First-principles data

r2SCAN gives Nd$_{8}$TaO$_{4}$(AsO$_{4}$)$_{7}$ (P1) (remark: 4f moments left out) a net magnetic moment μ of 0.0 μ_B/atom. r2SCAN gives Zr$_{24}$Sn$_{7}$RuO$_{64}$ (Cm) a net magnetic moment μ of 0.0 μ_B/atom. r²SCAN+rVV10 gives NaCu9 (P4/nmm) a net magnetic moment μ of 0.0 μ_B/atom. r²SCAN+rVV10 predicts that Li$_{2}$CdSnS$_{4}$ (C222$_{1}$) has a net magnetic moment μ of 0.0 μ_B/atom.